Calculated properties

[r²SCAN+rVV10] bare (110) face of InP, reaction Ga(C2H5)3(g) → Ga(C2H5)2* + C2H5* (dissociative adsorption; Ga(C2H5)2 goes to the P atom and C2H5 to the In atom) at two bonded surface atoms (bare In and bare P), lateral cell size 1.47 nm²: saddle-point distance R(Ga···P) of the bond formed in the reaction = 2.43 Å, saddle-point distance R(C···In) of the bond formed in the reaction = 2.37 Å, saddle-point distance R(Ga···C) of the bond broken in the reaction = 2.40 Å